First-principles data

Crystal & Symmetry & Method & Result \\
\hline
InMnBi$_2$O$_6$ & P1 & r²SCAN+U and HSE06 & largest longitudinal e 3.58 C/m²; largest longitudinal d 31.4 pC/N; largest shear d 53.6 pC/N; size of hydrostatic d 28.5 pC/N; largest longitudinal g 135 mV m/N; largest thickness coupling k2 23.8 % \\
In$_5$CuS$_8$ & F$\bar{4}$3m & DFT-r2SCAN & largest longitudinal e 0.04 C/m²; largest longitudinal d 0.5 pC/N; largest shear d 0.9 pC/N; size of hydrostatic d 0.0 pC/N; largest longitudinal g 4.4 mV m/N; largest thickness coupling k2 0.0 % \\
AlInZnS$_4$ & I$\bar{4}$ & DFT-r2SCAN & largest longitudinal e 0.27 C/m²; largest longitudinal d 3.7 pC/N; largest shear d 6.7 pC/N; size of hydrostatic d 0.0 pC/N; largest longitudinal g 49.3 mV m/N; largest thickness coupling k2 1.0 % \\
Ag$_2$Y$_2$Te$_3$Se & Cm & r²SCAN+rVV10 and r²SCAN & largest longitudinal e 0.30 C/m²; largest longitudinal d 4.4 pC/N; largest shear d 12.8 pC/N; size of hydrostatic d 0.9 pC/N; largest longitudinal g 27.4 mV m/N; largest thickness coupling k2 0.6 % \\
TeS$_2$ & C2 & r²SCAN+rVV10 and r²SCAN & largest longitudinal e 1.46 C/m²; largest longitudinal d 116 pC/N; largest shear d 157 pC/N; size of hydrostatic d 37.1 pC/N; largest longitudinal g 426 mV m/N; largest thickness coupling k2 47.1 % \\
orthorhombic CrLi$_3$F$_6$ & - & r²SCAN+U and HSE06 & largest longitudinal e 0.17 C/m²; largest longitudinal d 1.8 pC/N; largest shear d 3.9 pC/N; size of hydrostatic d 1.0 pC/N; largest longitudinal g 27.9 mV m/N; largest thickness coupling k2 0.4 % \\
Be3Mn4Si3O12S & P-43n & r²SCAN+U and HSE06 & largest longitudinal e 0.20 C/m²; largest longitudinal d 1.8 pC/N; largest shear d 3.1 pC/N; size of hydrostatic d 0.0 pC/N; largest longitudinal g 30.4 mV m/N; largest thickness coupling k2 0.3 % \\
MnAl2Te4 & I-42m & r²SCAN+rVV10 and PBEsol+U & largest longitudinal e 0.05 C/m²; largest longitudinal d 1.1 pC/N; largest shear d 2.6 pC/N; size of hydrostatic d 0.0 pC/N; largest longitudinal g 12.4 mV m/N; largest thickness coupling k2 0.0 % \\
CrCsP$_2$S$_7$ & C2 & r²SCAN and HSE06 & largest longitudinal e 0.08 C/m²; size of hydrostatic d 2.3 pC/N; largest thickness coupling k2 0.1 %; largest clamped film e31f 0.23 C/m²; largest harvesting figure 0.66 GPa \\
Ca3Sn2O7 & Cmc21 & DFT-r2SCAN & largest longitudinal e 0.42 C/m²; largest longitudinal d 3.1 pC/N; largest shear d 4.0 pC/N; size of hydrostatic d 0.1 pC/N; largest longitudinal g 25.2 mV m/N; largest thickness coupling k2 0.6 % \\
BeZnS$_2$ & Pmc2$_1$ & DFT-r2SCAN & largest longitudinal e 0.06 C/m²; largest longitudinal d 0.5 pC/N; largest shear d 0.9 pC/N; size of hydrostatic d 0.5 pC/N; largest longitudinal g 6.8 mV m/N; largest thickness coupling k2 0.0 % \\
ZrCoSbO$_6$ & P4$_2$nm & r²SCAN+U and HSE06 & largest longitudinal e 0.49 C/m²; largest longitudinal d 2.1 pC/N; largest shear d 4.4 pC/N; size of hydrostatic d 1.7 pC/N; largest longitudinal g 8.2 mV m/N; largest thickness coupling k2 0.3 % \\
CdMgTe$_2$ & P$\bar{4}$m2 & r²SCAN+rVV10 and r²SCAN & largest longitudinal e 0.14 C/m²; largest longitudinal d 3.8 pC/N; largest shear d 7.1 pC/N; size of hydrostatic d 0.0 pC/N; largest longitudinal g 48.6 mV m/N; largest thickness coupling k2 0.4 % \\
HfO$_2$ & Pca2$_1$ & DFT-r2SCAN & largest longitudinal e 1.36 C/m²; largest longitudinal d 2.9 pC/N; largest shear d 6.5 pC/N; size of hydrostatic d 6.9 pC/N; largest longitudinal g 15.8 mV m/N; largest thickness coupling k2 2.6 % \\
BiCa$_2$Ba$_2$SbO & I4mm & r²SCAN+rVV10 and r²SCAN & largest longitudinal e 0.16 C/m²; largest longitudinal d 2.6 pC/N; largest shear d 2.6 pC/N; size of hydrostatic d 0.8 pC/N; largest longitudinal g 14.3 mV m/N; largest thickness coupling k2 0.2 % \\
CuLa$_3$SiS$_7$ & P6$_3$ & DFT-r2SCAN & largest longitudinal e 0.46 C/m²; largest longitudinal d 9.2 pC/N; largest shear d 12.4 pC/N; size of hydrostatic d 1.3 pC/N; largest longitudinal g 62.2 mV m/N; largest thickness coupling k2 1.5 % \\
InYSeS & P$\bar{6}$m2 & r²SCAN+rVV10 and r²SCAN & largest longitudinal e 0.15 C/m²; largest longitudinal d 2.9 pC/N; largest shear d 5.9 pC/N; size of hydrostatic d 0.0 pC/N; largest longitudinal g 13.3 mV m/N; largest thickness coupling k2 0.1 % \\
Ca$_3$Sr$_5$Si$_4$ & Pm & DFT-r2SCAN & largest longitudinal e 0.21 C/m²; largest longitudinal d 5.0 pC/N; largest shear d 7.6 pC/N; size of hydrostatic d 1.4 pC/N; largest longitudinal g 24.1 mV m/N; largest thickness coupling k2 0.3 % \\
C$_3$H$_3$LiMnO$_6$ & P2$_1$3 & r²SCAN+U+rVV10 and HSE06 & largest longitudinal e 0.15 C/m²; largest longitudinal d 7.6 pC/N; largest shear d 13.2 pC/N; size of hydrostatic d 0.0 pC/N; largest longitudinal g 175 mV m/N; largest thickness coupling k2 1.7 % \\
C8H6CdClN3O3S & P21, no. 4 & r²SCAN+rVV10 and r²SCAN & largest longitudinal e 0.08 C/m²; size of hydrostatic d 3.4 pC/N; largest thickness coupling k2 0.3 %; largest shear thickness coupling k2 0.6 %; largest clamped film e31f 0.08 C/m²; largest harvesting figure 0.14 GPa \\
Bi$_{10}$Ca$_2$O$_{17}$ & P1 & r²SCAN+rVV10 and r²SCAN & largest longitudinal e 1.58 C/m²; largest thickness coupling k2 6.9 %; largest shear thickness coupling k2 4.1 %; largest clamped film e31f 0.88 C/m² \\
SrTeSe$_2$ & Pmn2$_1$ & r²SCAN+rVV10 and r²SCAN & largest longitudinal e 1.18 C/m²; largest longitudinal d 19.5 pC/N; largest shear d 40.1 pC/N; size of hydrostatic d 21.5 pC/N; largest longitudinal g 88.0 mV m/N; largest thickness coupling k2 9.6 % \\
HgAg$_2$SiSe$_3$S & Cm & r²SCAN+rVV10 and r²SCAN & largest longitudinal e 0.82 C/m²; largest longitudinal d 52.2 pC/N; largest shear d 74.2 pC/N; largest longitudinal g 289 mV m/N; largest thickness coupling k2 8.6 %; largest shear thickness coupling k2 22.3 % \\
Fe$_2$BaS$_3$ & Pm & r²SCAN and PBEsol+U & largest longitudinal e 0.08 C/m²; size of hydrostatic d 0.6 pC/N; largest longitudinal g 15.6 mV m/N; largest thickness coupling k2 0.1 %; largest shear thickness coupling k2 0.3 %; largest clamped film e31f 0.09 C/m² \\